Calculated properties

GaN (wurtzite), (0001) layer under equibiaxial strain of +3%, domain-wall-free polarity inversion through the h-BN-like layered structure
functional: r2SCAN
remark: not checked against measurements
switching barrier: 444.0 meV per formula unit

the gas-phase dissociation ScCl2(OiPr)⁻ → ScCl(OiPr) + Cl⁻
functional: ωB97M-V//ωB97X-D3(BJ)
remark: not checked against measurements
dissociation energy at 0 K: 2.90 eV